First-principles data

HSE predicts that LaYAl2O6 (Pmn21) has a calculated least direct gap of 6.37 eV, a density of 5.95 g/cm³ and an energy above competing phases of 28 meV/atom.